First-principles data

| crystal | space group | system | method | E_vac − E_F [eV] |
|---|---|---|---|---|
| CrNb₅O₄ (112) | P4/mmm, tetragonal | NM calculation | r2SCAN | 4.13 |
| Mn4CoAu | P42/mmc | (001) surface | r2SCAN | 3.55 |